B₂SbAs in P-4m2 by LDA (remark: doubtful: it includes the strain energy of another functional's geometry) → ΔH_mix relative to BSb (F-43m) and BAs (F-43m) 61.71 meV/atom
B4SbAs3 in P-43m by HSE06 (remark: doubtful: it includes the strain energy of another functional's geometry) → ΔH_mix relative to BSb (F-43m) and BAs (F-43m) 57.15 meV/atom